Al2Cd [I4/mmm, no. 139], neutral Al-on-Cd antisite, 27-atom cell
functional: GGA-PBE
mean outward shift of the defect site's first shell of neighbours: -0.036 Å
largest shift of a host atom: 0.047 Å

wurtzite GaP [P63mc], (11-20) surface, 3.9 Å film
functional: GGA-PBE
ionization potential: 5.8 eV
lab value: GaP (F-43m): ionisation energy 6.05 eV

ordered MoSe0.5S1.5 [Cm, no. 8]
functional: GFN1-xTB (tight binding)
remark: doubtful: it relaxed to a cell whose proportions differ from the given one's by over 8%
volume: 18 Å³/atom

ordered CuHg0.5Zn0.5 [Pmmm, no. 47], (1 1 0)-oriented surface, 8.6 Å film
functional: GGA-PBEsol
surface energy: 1.0 J/m2